Compound, Space group, Theory, Remark, Result, experimental value
fcc copper, -, SevenNet-l3i5 (machine-learned potential), -, bulk modulus 155 GPa, bulk modulus 137 GPa (fcc)
F12HgPt2Zn, "P-1, #2", DFT-PBEsol, doubtful, hole mass (harmonic mean over directions) 3.237 m_e, -